A free-standing 2D crystal of ReSTe [R3m] (3-layer slab) was studied in r2SCAN+rVV10+SOC (remark: doubtful), where its work function Φ equals 4.78 eV.
Within r2SCAN, a neutral vacancy on the In sublattice (site 2 of 2) in In2AlN3 [P3m1] (24-atom supercell) (remark: doubtful) is found to have a maximum site-projected spin moment of 0.576 Bohr magnetons.
Within revPBE, a neutral vacancy on the Ta sublattice in D022 tantalum trialuminide (36-atom supercell, Ta-rich conditions) (remark: doubtful: it includes the strain energy of another functional's geometry) is found to have an E_f of 1.72 eV.
A neutral vacancy on the Ba sublattice (10-fold site) in Ba3TiMoO8 [R3m] (26-atom supercell) was studied in PBEsol (remark: doubtful: the moment doesn't fit the electron count, so bands are partly filled on this k-mesh), where its M_tot per cell equals 0.796 Bohr magnetons and its maximum site-projected spin moment equals 0.210 Bohr magnetons.
Within GFN1-xTB (tight binding), S-site P (next to 3 Ti) in TiMoS4 [P-6m2] (1 out of 16) (remark: doubtful: it relaxed to a cell whose proportions differ from the given one's by over 8%) is found to have a D(E) averaged from about 0.4 eV below to about 0.4 eV above E_F of 0.341 states/eV per atom.
Within PBE+D3(BJ), a neutral vacancy on the Te sublattice (next to 2 Pt and 1 Sn) in SnPtTe4 [P2/m] (pure-element reservoirs, 24-atom supercell) is found to have an E_f of 1.44 eV.
Within rSCAN, Mo3TlTe3 (10-10) [P6_3/m] (8.4 Å thick film) (remark: doubtful: it includes the strain energy of another functional's geometry) is found to have a specific surface energy of 0.12 J/m2.
Within PBEsol, In2Sc5N7 [C2/m] is found to have an enthalpy of formation of -1.41 eV atom⁻¹.